Crystal	System	Method	Remark	Result
diamond(100)-(2×1), with one H on each dimer atom, after replacing 11.9 H per nm² by F	reaction H(surface) + 1/2 F2(g) → F(surface) + 1/2 H2(g), A = 1.01 nm² per surface cell	HSE06//r2SCAN+rVV10	r2SCAN+rVV10 missed its lab check on metals	integral reaction energy at this coverage, averaged from zero coverage -1.80 eV
(V_N + H) near the interface of polar-oriented Al₀.₂₅Ga₀.₇₅N with overlying Si₃N₄	interface 1: metal-face Al₀.₂₅Ga₀.₇₅N(0001)/Si₃N₄, 1.4 Å into Al₀.₂₅Ga₀.₇₅N	r²SCAN	one site in one model; not checked against measurements	energy released on binding a free H atom, with the defect in charge state 0 both before and after 2.39 eV; energy released on binding a free H atom, with the defect in charge state -1 both before and after 1.81 eV; H binding energy relative to the gas-phase atom (positive when bound, electron chemical potential at the Al₀.₂₅Ga₀.₇₅N CBM) 2.39 eV
the reaction Rh(MeCp)(chd)* → Rh(cyclo[C(CH2)CHCHCHCH])(chd)* + H* on Rh(211) precovered with 1.7 (MeCp) per nm²	1.78 nm² cell, chd: 1,3-cyclohexadiene	RPBE//rev-vdW-DF2	the layer has a lower arrangement that the search missed	transition-state energy referenced to the vapour-phase reactant 1.09 eV; change in transition-state energy from the clean surface, with both energies relative to the gas 0.58 eV
SiO₂/4H-SiC structure (polar faces) after nitridation	O atom (bonded to 2 Si at 1.65 Å with an angle of 134°; 1.5 Å from the defect's centre; 0.9 Å into the amorphous SiO2 from the interface at the Si face (0001) of 4H-SiC) at an O vacancy with added H (charge 0; spin moment 1 μB; 1.6 Å into the amorphous SiO2 from the interface at the Si face (0001) of 4H-SiC) in a stack	PBEsol ΔSCF on HSE06 geometries	atoms' shifts narrowly missed their lab check; one small model of the interface; the mean of any spin-split line; a lower structure may be missing	O 1s chemical shift from the average binding energy in the bulk-like region of the amorphous SiO₂ in the absence of the defect -0.74 eV
dissociation of adsorbed HCl into adsorbed Cl and H on Al-terminated RuAl(100) precovered with 5.6 Cl per nm²	lateral cell area: 1.07 nm²	rev-vdW-DF2	this method missed its lab check on clean surfaces' barriers; the search may have missed a lower arrangement of the layer; it binds differently on the clean surface; the clean surface's value is doubtful	change in transition-state energy from the clean surface, with both energies relative to the gas -0.23 eV
rutile SnO₂, clean (110) surface	ordered monolayer of the thiol C12H10S (R-SH → RS* + H*, R = biphenyl-4-yl, H* on a surface anion), grafting density 4.66 molecules/nm², 2 per simulation cell	rev-vdW-DF2	sensitive to the slab's thickness	avg. no. of bonds to substrate 1 per molecule; mean S_ads–Sn_surf bond length 2.59 Å
α-quartz germanium dioxide	aluminum–aluminum defect pair (Al_Ge–Al_Ge), ground-state structure at each charge state q	DD-r2SCAN	the pair may not be bound; not checked against measurements	(1−/2−) thermodynamic transition level above the valence band edge 4.53 eV; pressure coefficient of the (-1/-2) transition level relative to the valence band maximum -37 meV/GPa; d[EC − ε(-1/-2)]/dP 84 meV/GPa
gaseous PEt	name: ethylphosphorus	G0W0@ωB97X-D3(BJ)//ωB97X-D3(BJ)	not checked against measurements	IE of occupied level 13, numbered from the top with degenerate levels merged 24.7 eV
reaction Co(Me-amd)2* + H* → Co(Me-amd)* + HMe-amd* on Co/Si-terminated CoSi2(110)	HMe-amd: N,N'-dimethylacetamidine, Me-amd: N,N'-dimethylacetamidinate	optB88-vdW//rev-vdW-DF2	this method puts whole depositions too far uphill	reaction energy with each species adsorbed separately -2.19 eV
In-Ga-Zn oxide (amorphous, 4:1:1 metal atomic ratio)	O atom (bonded to 3 In; 2.83 Å from the defect) at an O vacancy holding one H (charge -1; as H on metal; the missing O was bonded to 4 In; nearest metals In at 1.9 Å, In at 1.9 Å, In at 2.2 Å, In at 2.7 Å and In at 3.9 Å)	r²SCAN	not checked against measurements; a learned potential made the glass; it may ionize in a larger cell; metals trap two of the electrons, and in HSE06 such forms are almost never as stable as charge +1; without the cell's charged background, about 0.2 eV higher per unit of positive charge; with the core hole its sign may differ	O 1s XPS binding energy shift (initial-state approximation) referenced to the mean of all O sites in the defect-free film -0.64 eV; O 1s binding energy shift in the initial-state approximation, relative to the same atom without the defect -0.12 eV
one Sc atom on suspended single-layer 1H-MoSe₂ with a vacancy cluster of one Mo plus three nearest-neighbour Se atoms, cut from the top face	adsorbed from above	r2SCAN+rVV10	this method missed its lab check	height above the mid-plane of the sheet 0.46 Å
a free-standing (101) film of 8 cation layers cut from polar orthorhombic (Pca21) ZrO2	polar axis c, with 3 × (O replaced by NH) on each face per 37 Å² cell	HSE06 on r2SCAN+rVV10 geometries	not checked against measurements; it may have no barrier to the lower form; sensitive to the arrangement of H; only metastable; the k-mesh can miss a band edge	IP of the P+ surface 4.43 eV; ionization potential of the negatively polarized surface 6.11 eV; P+ surface electron affinity 0.88 eV; E_vac − E_CBM at the negative polar face 2.56 eV; calculated bandgap energy (counting any surface states) 3.55 eV